Computed values

formula; case; method; remark; result
wurtzite GaN co-doped with Zn (4.17% of cation sites) and Ta (2.08% of cation sites); fully relaxed, single Ga45Zn2TaN48 SQS, single domain; DFT (LDA); not checked against measurements; "e33 piezoelectric coefficient 0.85 C m⁻²; e31 piezoelectric coefficient -0.46 C m⁻²; e15 piezoelectric coefficient -0.31 C m⁻²; effective thin-film piezoelectric coefficient e31,f -0.68 C m⁻²"
a free-standing (101) film of 4 cation layers cut from polar orthorhombic (Pca21) ZrO2; polar axis c, with 3 H2O taken up on each face and 1 × (H⁺ taken off on the positive face and H⁺ added on the negative face) per 37 Å² cell; r²SCAN+rVV10; not checked against measurements; "specific surface energy (mean of both faces, relative to the crystal and free H2O at 0 K) -0.1 J m-2; relative energy (references: bulk monoclinic P21/c and free H2O, 0 K) -29.3 meV per cation; energy of the parent bulk crystal relative to the bulk monoclinic (P21/c) phase 34.8 meV per cation; ΔE per cell for H2O uptake by the bare film (ΔE < 0 is favorable) -9.626 eV"
WOCl4* → WCl4* + O* on the Si-terminated tetragonal WSi2(112) surface; -; harmonic transition-state theory on r²SCAN+rVV10//rev-vdW-DF2; "the same calculation in rev-vdW-DF2 missed its lab check on barriers; the surface itself rearranges; a lower path, on which other bonds change too, may exist; a reactant or product has no intact minimum"; "200 °C forward rate constant, log10(k/s⁻¹) 2.5; 300 °C forward rate constant, log10(k/s⁻¹) 4.3; 400 °C forward rate constant, log10(k/s⁻¹) 5.6; log10 γ at 300 °C, γ = reaction probability per gas-surface collision 0.0"
gaseous ZnEt(SH); name: ethyl(sulfanyl)zinc; binary-encounter-Bethe (BEB) theory on Hartree-Fock orbitals with an ωB97M-V threshold; not checked against measurements; "total cross section for ionization by electron impact at 10 eV 0.118 Å²; total cross section for ionization by electron impact at 12 eV 0.836 Å²; total cross section for ionization by electron impact at 15 eV 2.32 Å²; total cross section for ionization by electron impact at 20 eV 5.16 Å²; total cross section for ionization by electron impact at 30 eV 8.92 Å²; total cross section for ionization by electron impact at 50 eV 11.9 Å²"